According to PBEsol on HSE06 geometries, a zirconium–lanthanum defect pair (Zr_Hf–La_Hf) in m-HfO₂ (charge 0, spin 1/2, about C1 symmetry, nucleus: Hf with 7 O at 2.02 to 2.46 Å, 2.04 Å from the atom with the most spin) (remark: the isotropic part lacks core polarization) has an A_iso(¹⁷⁷Hf) of -14.6 MHz and a ¹⁷⁷Hf anisotropic hyperfine parameter b (A∥ = a + 2b) of -0.68 MHz. At the dielectric-dependent r2SCAN hybrid on r2SCAN geometries level, As on N's site at the perfect basal screw dislocation in GaN (space group P63mc) (Burgers vector 1/3⟨11-20⟩, line along ⟨11-20⟩, core structure: shuffle set, in the middle of a six-membered ring, one defect per 12.7 Å of line) (remark: the same calculation in r2SCAN missed its lab check in Si) shows an Eb to the dislocation (q = 0, Eb > 0 attractive) of 1.33 eV.